First-principles data

The N knock-on in BN (space group F-43m) (32.6 eV PKA bonded to 4 B, 184-atom supercell, 0 K, recoil along [0.75 0.4 1], 54° from the direction to a bonded neighbor, impact parameter 0.9 Å relative to the N atom 2.4 Å ahead, single trajectory) was studied in r2SCAN (remark: not checked against measurements), where its max. PE over trajectory frames (perfect lattice taken as zero) equals 26.56 eV.